Calculated properties

LDA gives In4Sb3N (space group P-43m) a mean atomic volume of 28.0 Å^3/atom.